Calculated properties

Calculations on a (010) slab of marcasite-type CrSb2 (10.3 Å film) with DFT-PBE (remark: not the ground state) yield a mean nearest-neighbour (NN) spacing of 2.735 Å, a film thickness measured between the outermost atomic centers of 9.243 Å and a shortest interatomic distance d_min of 2.692 Å.

With DFT-PBEsol, we obtain for a (010) slab of Pt2SSe2Te (space group Cm, No. 8) (7.6 Å film) a mean nearest-neighbour (NN) spacing of 2.410 Å, a film thickness measured between the outermost atomic centers of 6.245 Å and a shortest interatomic distance d_min of 2.261 Å.

With DFT-PBEsol, we obtain for a (10-10) slab of wurtzite MgTe (space group P63mc, No. 186) (4.0 Å film) a mean nearest-neighbour (NN) spacing of 2.719 Å, a film thickness measured between the outermost atomic centers of 2.002 Å and a shortest interatomic distance d_min of 2.719 Å.

Calculations on a two-dimensional crystal of tetradymite (Bi2Te2S) (1 layer) with r2SCAN+D3(BJ) yield a mean nearest-neighbour (NN) spacing of 3.016 Å, a thickness between the outermost atoms of 7.046 Å and a lattice parameter a of 4.244 Å.

With DFT-PBE, we obtain for a (001) slab of bcc Ta (6.6 Å film) a mean nearest-neighbour (NN) spacing of 2.795 Å, a film thickness measured between the outermost atomic centers of 4.706 Å and a shortest interatomic distance d_min of 2.795 Å.

Calculations on a (11-20) slab of ordered In0.5Ga0.5N (space group P3m1, No. 156) (5.0 Å film) with DFT-PBEsol yield a mean nearest-neighbour (NN) spacing of 1.940 Å, a film thickness measured between the outermost atomic centers of 3.614 Å and a shortest interatomic distance d_min of 1.848 Å.

Calculations on a (0001) slab of rhombohedral Sb (space group R-3m, No. 166) (7.4 Å film) with DFT-PBEsol yield a mean nearest-neighbour (NN) spacing of 2.912 Å, a film thickness measured between the outermost atomic centers of 5.213 Å and a shortest interatomic distance d_min of 2.912 Å.

With r2SCAN+D3(BJ), we obtain for a two-dimensional crystal of vulcanite CuTe (2 layers) a mean nearest-neighbour (NN) spacing of 2.585 Å, a thickness between the outermost atoms of 10.88 Å and an average interlayer spacing of 7.052 Å.

With DFT-PBE, we obtain for a (001) slab of CoLiAs (space group P4/nmm, No. 129) (12.3 Å film) a mean nearest-neighbour (NN) spacing of 2.462 Å, a film thickness measured between the outermost atomic centers of 9.953 Å and a shortest interatomic distance d_min of 2.344 Å.

With DFT-PBEsol, we obtain for the (110) surface of V2MnFe (space group P4/mmm) (8.0 Å film) a mean nearest-neighbour (NN) spacing of 2.367 Å, a film thickness measured between the outermost atomic centers of 6.090 Å and a shortest interatomic distance d_min of 2.276 Å.

Calculations on a (11-20) slab of RbSbF6 (space group R-3, No. 148) (15.5 Å film) with DFT-r2SCAN yield a mean nearest-neighbour (NN) spacing of 2.023 Å, a film thickness measured between the outermost atomic centers of 14.38 Å and a shortest interatomic distance d_min of 1.883 Å.

Calculations on the (110) surface of L10 NiFe (space group P4/mmm) (5.3 Å film) with DFT-PBE yield a mean nearest-neighbour (NN) spacing of 2.485 Å, a film thickness measured between the outermost atomic centers of 3.521 Å and a shortest interatomic distance d_min of 2.475 Å.

With DFT-PBE, we obtain for a slab model of the (010) surface of NiPdGeSi (about 12 Å thick (on the ordered crystal's own axes), with Pt for the outermost Ge) a mean nearest-neighbour (NN) spacing of 2.372 Å, a thickness between the outermost atoms of 10.36 Å and a substituent–host nearest-neighbor distance in the film of 2.426 Å.

With DFT-PBEsol, we obtain for a (001) slab of Zn2Mg5O7 (space group C2/m, No. 12) (13.2 Å film) a mean nearest-neighbour (NN) spacing of 2.045 Å, a film thickness measured between the outermost atomic centers of 12.32 Å and a shortest interatomic distance d_min of 1.948 Å.

With DFT-PBEsol, we obtain for a (010) slab of Sn2CuAu (space group Imm2, No. 44) (5.2 Å film) a mean nearest-neighbour (NN) spacing of 2.640 Å, a film thickness measured between the outermost atomic centers of 4.716 Å and a shortest interatomic distance d_min of 2.414 Å.

With DFT-PBE, we obtain for a (11-20) slab of γ-MoC (7.3 Å film) a mean nearest-neighbour (NN) spacing of 2.116 Å, a film thickness measured between the outermost atomic centers of 5.641 Å and a shortest interatomic distance d_min of 2.029 Å.

Calculations on the (11-20) surface of KInS2 (space group R-3m) (3.9 Å film) with DFT-r2SCAN yield a mean nearest-neighbour (NN) spacing of 2.675 Å, a film thickness measured between the outermost atomic centers of 2.412 Å and a shortest interatomic distance d_min of 2.491 Å.

Calculations on a (100) slab of RuMoGe2 (space group P21, No. 4) (9.8 Å film) with DFT-PBEsol yield a mean nearest-neighbour (NN) spacing of 2.465 Å, a film thickness measured between the outermost atomic centers of 8.879 Å and a shortest interatomic distance d_min of 2.391 Å.

Calculations on a (110) slab of ordered W0.6Mo0.4 (space group C2/m, No. 12) (4.2 Å film) with DFT-PBEsol yield a mean nearest-neighbour (NN) spacing of 2.467 Å, a film thickness measured between the outermost atomic centers of 2.926 Å and a shortest interatomic distance d_min of 2.427 Å.

With DFT-r2SCAN, we obtain for a (100) slab of Bi2Th (space group P4/nmm, No. 129) (9.0 Å film) a mean nearest-neighbour (NN) spacing of 3.207 Å, a film thickness measured between the outermost atomic centers of 7.838 Å and a shortest interatomic distance d_min of 3.142 Å.

Calculations on a two-dimensional crystal of AlAgCl4 (space group C2/m, No. 12) (2 layers) with PBE+D3(BJ) yield a mean nearest-neighbour (NN) spacing of 2.388 Å, a thickness between the outermost atoms of 8.437 Å and an average interlayer spacing of 5.680 Å.

With DFT-PBEsol, we obtain for the (11-20) surface of Ge5Si2C (space group P3m1) (9.4 Å film) a mean nearest-neighbour (NN) spacing of 2.237 Å, a film thickness measured between the outermost atomic centers of 8.719 Å and a shortest interatomic distance d_min of 1.837 Å.

With DFT-PBEsol, we obtain for the (110) surface of chalcopyrite MgSiP2 (space group I-42d) (16.2 Å film) a mean nearest-neighbour (NN) spacing of 2.299 Å, a film thickness measured between the outermost atomic centers of 15.01 Å and a shortest interatomic distance d_min of 2.126 Å.

With DFT-PBE, we obtain for a slab model of the (110) surface of AlNi (about 14 Å thick, with Fe for the outermost Al) a mean nearest-neighbour (NN) spacing of 2.476 Å, a thickness between the outermost atoms of 12.33 Å and a substituent–host nearest-neighbor distance in the film of 2.500 Å.

Calculations on a two-dimensional crystal of Ge2PBr (space group Pmn21, No. 31) (2 layers) with rev-vdW-DF2 yield a mean nearest-neighbour (NN) spacing of 2.500 Å, a thickness between the outermost atoms of 19.60 Å and an average interlayer spacing of 11.01 Å.

Calculations on a (100) slab of alpha-Co2Si (9.6 Å film) with DFT-PBEsol yield a mean nearest-neighbour (NN) spacing of 2.276 Å, a film thickness measured between the outermost atomic centers of 8.766 Å and a shortest interatomic distance d_min of 2.216 Å.

Calculations on a (10-10) slab of MoW2N3 (space group P-62m, No. 189) (4.3 Å film) with DFT-PBE yield a mean nearest-neighbour (NN) spacing of 2.098 Å, a film thickness measured between the outermost atomic centers of 2.728 Å and a shortest interatomic distance d_min of 2.063 Å.

Calculations on a (11-20) slab of WTiN (space group P3m1, No. 156) (6.0 Å film) with DFT-PBE yield a mean nearest-neighbour (NN) spacing of 2.016 Å, a film thickness measured between the outermost atomic centers of 4.405 Å and a shortest interatomic distance d_min of 1.984 Å.

Calculations on a (010) slab of ordered Sc0.75Al0.25N (space group C2/m, No. 12) (6.2 Å film) with DFT-PBEsol yield a mean nearest-neighbour (NN) spacing of 1.982 Å, a film thickness measured between the outermost atomic centers of 4.591 Å and a shortest interatomic distance d_min of 1.892 Å.

Calculations on a sheet of SnPtS2Se2 (space group Pm) (3 layers) with PBE+D3(BJ) yield a mean nearest-neighbour (NN) spacing of 2.479 Å, a thickness between the outermost atoms of 13.72 Å and an average interlayer spacing of 5.397 Å.

With DFT-PBEsol, we obtain for a (110) slab of AlPdHf (space group F-43m, No. 216) (4.3 Å film) a mean nearest-neighbour (NN) spacing of 2.543 Å, a film thickness measured between the outermost atomic centers of 2.089 Å and a shortest interatomic distance d_min of 2.517 Å.

Calculations on a (110) slab of B2 AgSc (space group Pm-3m, No. 221) (12.2 Å film) with DFT-PBE yield a mean nearest-neighbour (NN) spacing of 2.913 Å, a film thickness measured between the outermost atomic centers of 9.656 Å and a shortest interatomic distance d_min of 2.863 Å.